## rhombohedral InAlSbBi [No. 160], (11-20) face, 9.2 Å thick
DFT-PBE results
specific surface energy: 0.4 J m⁻²

## RhCuAl4 [I422], (100) surface, 12.1 Å film
DFT-PBE results
specific surface energy: 1.5 J m⁻²